Calculated properties

r2SCAN+rVV10 gives HgSn6 in Cmcm a formation energy of 0.05 eV/atom.
DFT-r2SCAN predicts that BaNb2O6 in R3m has a formation energy of -3.04 eV/atom.
DFT-r2SCAN gives cubic pyrochlore Cd2Re2O7 a bulk modulus of 178 GPa.
r2SCAN, with independent particles gives Bi5Al2O12 in C2/m a film's extinction coefficient k at 248 nm of 0.74 and a film's refractive index n at 248 nm of 2.60.
Boltzmann equation in PET-MAD, on a structure that the potential relaxed and DFT didn't predicts that LiMg4BN4 in P4/mmm (temperature: 300, grain: 20) has a mean lattice thermal conductivity at 300 K by the Boltzmann equation in a learned potential of 29.78 W/(m K), a lattice thermal conductivity in its best direction at 300 K by the Boltzmann equation in a learned potential of 34.52 W/(m K), a lattice thermal conductivity in its worst direction at 300 K by the Boltzmann equation in a learned potential of 20.28 W/(m K), a ratio of the best direction's lattice thermal conductivity to the worst's at 300 K by the Boltzmann equation in a learned potential of 1.70, a mean lattice thermal conductivity with one isotope of each element at 300 K by the Boltzmann equation in a learned potential of 31.14 W/(m K) and a mean width of the phonons, as a share of their frequency, at 300 K by the Boltzmann equation in a learned potential of 1.03 %.
DFT-r2SCAN predicts that Mg6Cr2S9 (magnesium chromium sulfide) in P-31m has a density of 2.97 g/cm³, an energy above competing phases of 59 meV/atom and a cohesive energy of 4.01 eV/atom.
DFT-r2SCAN gives the (3 1 1) facet of RbBaSb (rubidium barium antimonide) in F-43m (remark: may be polar) a surface energy of 0.35 J/m2.
DFT-r2SCAN gives the (0 0 1) facet of CsHgGaTe3 (cesium mercury gallium telluride) in C2/c an ionization energy of 4.29 eV.
DFT-r2SCAN predicts that Sr4Dy2NiAl2O11 in C2/m (spin polarisation off) has a density of 6.40 g/cm³.
Boltzmann equation in PET-MAD, on a structure that the potential relaxed and DFT didn't gives LaCoO3 in R-3c (temperature: 300, grain: 20) a share of the lattice thermal conductivity that is tunnelling between modes at 300 K by the Boltzmann equation in a learned potential of 20.96 %, a share of the heat-carrying phonons' scattering that is by four-phonon collisions at 300 K by the Boltzmann equation in a learned potential of 19.7 %, a free path beyond which half of the heat is carried at 300 K by the Boltzmann equation in a learned potential of 1.8 nm, a lattice thermal conductivity along a at 300 K by the Boltzmann equation in a learned potential of 1.79 W/(m K), a lattice thermal conductivity along b at 300 K by the Boltzmann equation in a learned potential of 1.79 W/(m K) and a lattice thermal conductivity along c at 300 K by the Boltzmann equation in a learned potential of 2.37 W/(m K). In the lab, it shows a thermal conductivity of 1 W/(m K) (300 K).
r2SCAN+rVV10 predicts that Ga2Se5 in Pnn2 has a density of 4.97 g/cm³, an energy above competing phases of 20 meV/atom and a cohesive energy of 3.27 eV/atom.
r2SCAN+DMFT at 600 K with no U on the anions gives ilmenite nickel titanium trioxide in R-3 a photon energy at which an insulator's absorption reaches 5 per μm by DMFT of 3.2 eV, a solar absorptance of an insulator's 200 nm film by DMFT of 4 %, an absorption coefficient at 633 nm by DMFT of 0.0 per μm, a reflectance at 633 nm by DMFT of 17 % and a gap of the paramagnet in DMFT's optics of 3.1 eV.
DFT-HSE06 predicts that HgZnTe2 (mercury zinc telluride) in Pna2_1 has a calculated least direct gap of 1.02 eV.
Boltzmann equation in PET-OMat, on a structure that the potential relaxed and DFT didn't gives MgGaVO5H2 in C2/m (temperature: 300) a share of the lattice thermal conductivity that is tunnelling between modes at 300 K by the Boltzmann equation in a learned potential of 7.09 %, a share of the heat-carrying phonons' scattering that is by four-phonon collisions at 300 K by the Boltzmann equation in a learned potential of 20.4 %, a free path beyond which half of the heat is carried at 300 K by the Boltzmann equation in a learned potential of 20.0 nm, a lattice thermal conductivity along a at 300 K by the Boltzmann equation in a learned potential of 5.56 W/(m K), a lattice thermal conductivity along b at 300 K by the Boltzmann equation in a learned potential of 14.77 W/(m K) and a lattice thermal conductivity along c at 300 K by the Boltzmann equation in a learned potential of 4.71 W/(m K).
DFT-r2SCAN predicts that Re3CN in R3m has a net magnetic moment of 0.00 μB/atom.
DFT-r2SCAN gives TlInO2 (thallium indium oxide) in Ima2 a volume of 18.6 Å³/atom.